[DFT (PBEsol)] Pb2BiNbO6 in C2/m: average distance from the Pb site to its 5 nearest neighbors = 2.545 Å